DFT results

InAu2BaS4 (I222, #23) | PET-OMat-S (machine-learned potential) | min. optical phonon freq. at Γ (imag. as negative) 27.66 cm-1